{"formula": "Zr3Tc", "sg": "Immm", "xc": "DFT-r2SCAN", "bulk modulus K [GPa]": 116}
{"formula": "ZnTi5N6", "sg": "C2/m", "xc": "r2SCAN+rVV10", "bulk modulus K [GPa]": 284}
{"formula": "Zn3Al2Se6", "sg": "C2", "xc": "r2SCAN+rVV10", "bulk modulus K [GPa]": 54}
{"formula": "AgRuF7", "sg": "P21/c", "xc": "r2SCAN+rVV10", "bulk modulus K [GPa]": 25}